r2SCAN shifted to the HSE06 gap predicts that AlSiP (space group P3m1) has an ordinary refractive index at 589 nm of 3.22 and a nc(589 nm) of 3.23.
r2SCAN shifted to the HSE06 gap gives skutterudite Rh2Ge3Se3 an ordinary refractive index at 589 nm of 4.80 and a nc(589 nm) of 4.65.